* NaBa$_{2}$RuO$_{6}$ (sodium barium ruthenium oxide) in Fm-3m, (110)-oriented surface, t$_{film}$ = 5.8 Å: r2SCAN+rVV10 net magnetization 0.10 μ_B/atom
* Y2Fe3Si in P63/mmc, (10-10) surface, 13.2 Å film: DFT-r2SCAN net magnetization 1.11 μ_B/atom
* MnPd4Cu4 in I4/mmm: DFT-HSE06 net magnetization 0.51 μ_B/atom
* Cu$_{2}$FeAlO$_{4}$ (copper iron aluminum oxide) in P-3m1, (10-10)-oriented surface, t$_{film}$ = 12.2 Å: DFT-HSE06 net magnetization 0.62 μ_B/atom
* NiCo2Ge2 in P-6m2, (11-20) surface, 7.7 Å film: r2SCAN+rVV10 (remark: not the ground state) net magnetization 0.62 μ_B/atom
* intermetallic Ti$_{2}$CoAl(11-20) in R3m, t$_{film}$ = 4.3 Å: DFT-r2SCAN net magnetization 0.45 μ_B/atom
* intermetallic WPtNi(100) in I4mm, t$_{film}$ = 6.8 Å: vdW-DF-cx net magnetization 0.08 μ_B/atom
* L12 VCo$_{3}$(311), t$_{film}$ = 6.3 Å: DFT-r2SCAN (remark: doubtful) net magnetization 0.65 μ_B/atom
* Cs$_{2}$TlMnCl$_{6}$ (cesium thallium manganese chloride), (110) film, approximately 8 Å thick, indexed in the unit cell of the ordered structure: DFT-HSE06 net magnetization 0.40 μ_B/atom
* KIrF6 in R-3m: DFT-PBEsol net magnetization 0.25 μ_B/atom
* CrPdAs (chromium palladium arsenide) in Pnma: DFT-PBEsol net magnetization 1.00 μ_B/atom
* MnBiS2Cl in Pnma, (010) surface, 3.8 Å film: DFT (LDA) (remark: not the ground state) net magnetization 1.00 μ_B/atom
* HoOF(0001) in R-3m, t$_{film}$ = 6.3 Å: DFT-r2SCAN net magnetization 1.33 μ_B/atom
* intermetallic IrNi$_{6}$Cu$_{2}$Ag$_{3}$ in Immm: DFT-r2SCAN net magnetization 0.34 μ_B/atom
* TiCu$_{2}$F$_{8}$ (titanium copper fluoride) in P-3m1: HSE12s net magnetization 0.18 μ_B/atom
* intermetallic Co$_{8}$Mn$_{3}$AlGa$_{4}$ in Pm-3m: DFT-r2SCAN net magnetization 0.93 μ_B/atom